First-principles data

formula  symmetry  system  method  atomic volume [Å3/atom]
(TaxNb1−x)2O5 (x = 0.75)  C2/c  chemically disordered alloy  r²SCAN  12